DFT results

compound & symmetry & system & functional & remark & result \\
\hline
monoclinic Ga$_{2}$O$_{3}$ & - & Ga-site Li paired with Ga-site Hf, charge 0, spin 1/2, on the Ga site with 6 O at a mean 2.00 Å and the Ga site with 6 O at a mean 2.00 Å, about C1 symmetry, nucleus: Ga with 6 O at 1.93 to 2.06 Å, 2.06 Å from the atom with the most spin & hybrid DFT (HSE06) & the isotropic part lacks core polarization & ⁶⁹Ga isotropic hyperfine coupling -44.4 MHz; b(⁶⁹Ga) (axial hf term, A∥ = a + 2b) -0.45 MHz \\
amorphous InGaZnO4 with 6.9 OH per nm² & - & Hf atom (in C6H17HfN2O; bonded to O and 2 N, and to 3 O of the surface) of the adsorbed product of the step O-Hf(NEtMe)3* + H2O → O-Hf(NEtMe)2(OH)* + HNEtMe (earlier: Hf(NEtMe)4 binds at O-H and loses NEtMe as HNEtMe), coverage 0.86 per nm² & r2SCAN ΔSCF on r2SCAN+rVV10 geometries & not checked against measurements; one small patch, and a learned potential made the glass; the surface is metastable, as it has a lower form; the product may have lower forms; less sure for a transition metal in a compound & Hf 4f7/2 binding energy shift relative to Hf bonded to 4 N in gas-phase Hf(NEtMe)4 0.29 eV; Hf 4f7/2 initial-state shift vs. Hf bonded to 4 N in gas-phase Hf(NEtMe)4 0.84 eV; hafnium 4f7/2 core-level shift, final-state component, relative to Hf bonded to 4 N in gaseous TEMAH -0.55 eV \\
zinc-blende SiGe & F-43m, #216 & O interstitial defect paired with a F interstitial defect, an ordered alloy, charge 0, spin 1/2, about Cs symmetry, nucleus: Ge with 3 Si at 2.38 to 2.40 Å and 1 O at 2.61 Å, with the most spin & r2SCAN on HSE06 geometries & this charge is never the stable one; sensitive to the k-mesh; the isotropic part lacks core polarization & isotropic ⁷³Ge hyperfine constant -57.8 MHz; ⁷³Ge anisotropic hf coupling A$_{aniso}$ (A∥ = A$_{iso}$ + 2A_aniso) -18.2 MHz \\
pristine Ru(0001) slab & - & band of the antisymmetric W-F stretch of F bonded to Ru and W (the higher in wavenumber of 2 such; one mode per cell) at the reacting site before the step WF5* → WF4* + F* (earlier: WF6 dissociates at its bond to F), 1.0 nm² cell & r2SCAN+rVV10 & not checked against measurements & integrated IR absorption intensity per cell, polarised along the surface normal 0.0 km/mol \\
monoclinic ZrO$_{2}$ & - & Zr-site Fe, net spin 5 μB at charge -1 and 4 μB at charge -2 & DFT (r2SCAN) & this method missed its lab check & charge-state transition level (-/2-) referenced to the VBM 3.05 eV; charge-state transition level (-/2-) under the CBM 1.10 eV \\
amorphous Zr2Al2O7 & - & reaction Zr-O + HBr → Zr-Br + H-O of one molecule with one Zr-O bond, at one 2.19 Å bond picked as typical, with the attacked Zr bonded to 7 O, and the leaving O to 1 Al and 3 Zr at angles of 101°, 105° and 114° to the bond & PBE0-D3(BJ) on r2SCAN+rVV10 geometries & a learned potential made the glass; the attacked bond doesn't fully break & computed HOMO–LUMO gap of the product cell at Γ 5.49 eV \\
wurtzite GaN & P6$_{3}$mc, #186 & missing Ga atom paired with Ga-site Be, net spin 1 μB at charge +1 and 0 μB at charge 0, in a metastable form at charge 0 & HISS & the same atoms are lower as another defect & mass-weighted displacement ΔQ between charge states +1 and 0 1.63 amu^½ Å; largest atomic displacement between the +1 and 0 charge states 0.13 Å \\
short-circuited TiN(111)/Hf$_{0.5}$Zr$_{0.5}$O$_{2}$(001)/TiN(111) capacitor with a polar Pca2_1 film and Ti-terminated electrodes & - & 8 cation planes thick, ordered alloy, rock-salt TiN strained to fit the film, abrupt single-domain model, polarization counted from cubic fluorite, with Mo in place of the metal of the electrode's first plane at its top interface, polarized toward the top interface & RPBE on r2SCAN+rVV10 geometries & not checked against measurements & out-of-plane electric field E$_{z}$ inside the film (negative if antiparallel to P) 5.2 MV/cm \\
pristine anatase TiO$_{2}$(101) & - & C atom (bonded to 3 F and C) of intact adsorbed CF3COOH, coverage 0.86 per nm² & HSE06 ΔSCF on r2SCAN+rVV10 geometries & its lab check passed, but had no case like this & C 1s BE (vs. E$_{vac}$ of the adsorbate-free surface, one-point calibration to experiment) 298.37 eV \\
t-ZrO$_{2}$ (101) slab in vacuum (P42/nmc, 6 cation layers) & - & indexed on a 3.6 × 3.6 × 5.2 Å cell, with 2 H2O taken up on each face, doped with 1 Ti for Zr per 45 Å² cell, dopants in the outermost cation layer & r2SCAN on r2SCAN+rVV10 geometries & not checked against measurements & energy to dissolve rutile TiO$_{2}$ in the host and precipitate monoclinic ZrO$_{2}$ -0.140 eV per Ti \\
TaN & P-62m, #189 & Ta-site In, the lowest of the inequivalent sites & PBEsol on r2SCAN geometries & not checked against measurements; may not be converged with the cell's size & dissolution energy of In with elemental bulk In and Ta as reference states 3.95 eV \\
amorphous In-Ga-Zn oxide (In:Ga:Zn = 3:1:2) & - & Ga atom (bonded to 4 O; 3.80 Å from the defect) at an O vacancy with one H 4.4 Å away (charge -1; as H on metal; the missing O was bonded to 3 In; the metals nearest to the vacant site are In at 1.5 Å, In at 2.2 Å, Ga at 2.5 Å, In at 2.7 Å and In at 3.5 Å) & HSE06 on r2SCAN geometries & such values missed their lab check; a learned potential made the glass; it may ionize in a larger cell; metals trap two of the electrons, and in HSE06 such forms are almost never as stable as charge +1; includes a lasting rearrangement of the glass; the sign means little, as η is near 1 & ⁷¹Ga quadrupolar coupling constant C_Q -18.4 MHz \\
an SnS-type monolayer of Si2SSe (Si and S above, Si and Se below) & - & in a form with the cell's two metals shifted opposite ways, on the polar form's lattice & DFT (r2SCAN) & not checked against measurements; the gap closes away from the polar form, so it's sensitive to the k-mesh; the gap closes, so it's sensitive to the k-mesh & total energy minus that of the polar form 326.57 meV per 4-atom cell \\
the aqueous equilibrium [Fe(C5H7O2)(H2O)4]⁺ ⇌ [Fe(C5H7O2)(OH)(H2O)3] + H⁺ & - & ligand, in any protonation state: acetylacetonate & r2SCAN-D4/SMD//B3LYP-D4 with 12 explicit outer waters & the same calculation in ωB97M-V/SMD missed its lab check; the method's mean absolute error on like measurements is 2.6 log units & dissociation constant (pKa, 25 °C) 6.9 \\
Ti-site co-substituted BaTiO$_{3}$ perovskite (1 Mg + 2 Nb, 8-f.u. cell) & - & lowest arrangement found, stress-free, space group Cm, pseudocubic axes a ≤ b ≤ c & DFT (PBEsol) & not checked against measurements & a-axis length 4.015 Å; b 4.026 Å; lattice parameter c 4.026 Å; V/Z 65.07 Å³; mean octahedron–anion–octahedron bond angle 174.2 degrees; maximum deviation of the cell angles from 90° 0.1 degrees \\
the reaction NH3* + I* → NH2* + HI* on Mo(111) & - & - & rev-vdW-DF2 & the barrier may be too low, as DFT didn't follow the whole path; the saddle is mainly another motion than the bond's breaking & transition-state N–H bond length for the bond being broken 2.99 Å; d$_{TS}$(H-I), forming bond 1.80 Å; ν$_{imag}$ of the transition state (magnitude, slab frozen) 105 cm⁻¹; total net Bader charge of the adsorbed species in the TS geometry -0.70 e; E$_{ZPE}$(TS) − E$_{ZPE}$(IS) -0.27 eV \\
TiAlN2 & I41/amd & Br trapped at a vacancy of N, Br next to 3 Al and 3 Ti and 10 N, including the vacancy's formation, Br taken from Br2 gas, removed N referred to the pure element & DFT (r2SCAN) & not checked against measurements & energy of solution ΔE$_{sol}$ (ZPE not included) 7.95 eV; ZPE-corrected solution energy 7.99 eV \\
cubic GaAs & - & P interstitial defect, charge -1 & hybrid DFT (HSE06) & from a small supercell, whose images affect the defect strongly & on-site force constant of P along the softest direction 6.3 eV/Å²; P self-force constant in the principal direction of intermediate stiffness 12.3 eV/Å²; largest eigenvalue of the on-site force-constant matrix of P 18.3 eV/Å² \\
rhombohedral AlLaO$_{3}$ & R-3c, #167 & Br interstitial defect, in the lowest form on its migration path & DFT (r2SCAN) & rough, as the host's stress is far from linear; a rival form or path lies close; depends on the cell's size; not checked against measurements & relaxation volume for q = +1, E$_{F}$ at the VBM 33.7 Å³; Ω$_{rel}$ for q = +1 with E$_{F}$ at the conduction-band minimum 32.8 Å³ \\
cubic Sc$_{2}$O$_{3}$ & Ia-3, #206 & Mo interstitial defect & DFT (r2SCAN) & the spin is unsure; a lower state may be missing & number of unpaired electrons in the +6 charge state 0.0; number of unpaired electrons in the +5 charge state 1; number of unpaired electrons in the +4 charge state 2; number of unpaired electrons in the +3 charge state 3; number of unpaired electrons in the +1 charge state 1; number of unpaired electrons in the 0 charge state 0.0 \\
Zr at the coincidence boundary between Ru (0001) and WC-prototype TaN (0001) terminated by Ta & - & one solute atom per 1.01 nm², matched at 16:13 surface cells, rotated by 13.9°, TaN strained by 2.2% and 2.2% & RPBE & not checked against measurements; an idealized interface, with no sites tried inside the TaN & segregation energy at the most stable site, relative to a substitutional site in bulk Ru (negative = favorable segregation) -0.34 eV \\
otherwise hydrogen-covered silicon (110) face & - & band of the rock of GeH3 bonded to Ge (4 modes per cell) at the reacting site after the step Ge2H6(g) → GeH3* + GeH3* (at two bonded surface atoms (bare Ge and bare Ge)), 1.3 nm² cell & r2SCAN+rVV10 & the product may have lower forms & intensity-weighted average harmonic wavenumber 471 cm⁻¹; harmonic vibrational frequency upon H-to-D isotopic substitution 341 cm⁻¹ \\
bilayer of WSiGeN4 (N-Si-N-W-N-Ge-N from the bottom) with its upper layer shifted 1/6 of the cell's long diagonal from AbBcBbA AbBcBbA stacking & - & sites lettered from the bottom, anions in capitals, AbBcBbA BcCaCcB is at 1/3 & r2SCAN+rVV10 & not checked against measurements & ΔE relative to AbBcBbA BcCaCcB stacking 41.63 meV per unit cell; perpendicular distance between facing atomic planes of neighbouring layers 3.201 Å; ΔV (top vacuum − bottom vacuum) -976.9 mV \\
wurtzite AlN & P63mc & Mg on Al's site next to Mg on Al's site, charge 0, spin 1, about Cs symmetry, nucleus: Al with 4 N at 1.89 to 1.90 Å, 5.76 Å from the atom with the most spin & r2SCAN on HSE06 geometries & the isotropic part lacks core polarization & isotropic component of the aluminum-27 hyperfine interaction 3.28 MHz; ²⁷Al anisotropic hyperfine constant b (A∥ = a + 2b) 0.23 MHz \\